{"formula": "perovskite NdRhO3", "sg": "Pnma", "xc": "HSE06", "remark": "4f moments left out", "total magnetic moment per atom [μB/atom]": 0.0}
{"formula": "La3P2Te", "sg": "C2/m", "xc": "r2SCAN", "total magnetic moment per atom [μB/atom]": 0.0}
{"formula": "SmNiSi3", "sg": "Cmmm", "xc": "r2SCAN", "remark": "4f moments left out", "total magnetic moment per atom [μB/atom]": 0.0}
{"formula": "CuSc5S8", "sg": "F-43m", "xc": "r2SCAN", "total magnetic moment per atom [μB/atom]": 0.0}
{"formula": "Sr2CaLa2Zr3O12", "sg": "P1", "xc": "r2SCAN", "total magnetic moment per atom [μB/atom]": 0.0}
{"formula": "SnCu₂La₂", "sg": "#65", "xc": "r2SCAN", "total magnetic moment per atom [μB/atom]": 0.0}
{"formula": "AlScMgO₄", "sg": "#10", "xc": "r2SCAN", "total magnetic moment per atom [μB/atom]": 0.0}
{"formula": "La₄GeP₂", "sg": "#63", "xc": "r²SCAN+rVV10", "remark": "the magnetic order is undecided", "total magnetic moment per atom [μB/atom]": 0.1}
{"formula": "Sc₅Si₂Te₂", "sg": "#64", "xc": "r2SCAN", "total magnetic moment per atom [μB/atom]": 0.2}
{"formula": "rutile MnF₂", "sg": "#136", "xc": "r2SCAN", "total magnetic moment per atom [μB/atom]": 0.0}
{"formula": "1T-ZrS₂", "xc": "r²SCAN+D4", "total magnetic moment per atom [μB/atom]": 0.0}
{"formula": "RuNb₂B₂", "sg": "#128", "xc": "r2SCAN", "total magnetic moment per atom [μB/atom]": 0.0}